1. m-HfO2, fluorine-on-oxygen substitution neighboring a carbon-on-oxygen substitution, charge 0, spin 1/2, on the O site with 4 Hf at a mean 2.20 Å and the O site with 3 Hf at a mean 2.08 Å, about C1 symmetry, nucleus: Hf with 5 O at 2.02 to 2.27 Å, 1 C at 2.19 Å and 1 F at 2.34 Å, 2.19 Å from the atom with the most spin: r²SCAN on HSE06 geometries (remark: this charge is never the stable one; the isotropic part lacks core polarization) A_iso(¹⁷⁷Hf) 26.3 MHz, axial hyperfine constant b of hafnium-177 with A∥ = a + 2b 5.06 MHz